DFT results

Task: estimate the r²SCAN+rVV10 result for a W atom (in C5O5W; bonded to 5 C, and to 3 Ir of the surface) of the adsorbed product of the step W(CO)6 → W(CO)5* + CO* on clean Ir(111) (adsorbate coverage of 0.98 per nm²) (remark: the product may have lower forms).
Answer: d_min(W–C) 2.02 Å, distance from W to its farthest bonded C neighbor 2.19 Å, distance from W to the nearest surface Ir atom 2.63 Å, d_max(W–Ir_surf) 2.77 Å and height h above the top non-H atom of the adsorbate-free slab 2.3 Å